DFT results

| Compound | Space group | Case | Theory | Ionisation energy [eV] |
|---|---|---|---|---|
| GaAlAs2 | P3m1 | (11-20) surface, 8.0 Å film | PBEsol | 5.39 |
| orthorhombic Mg2ZnO3 | Immm, no. 71 | (001) face, film 9.1 angstroms in thickness | PBE | 4.41 |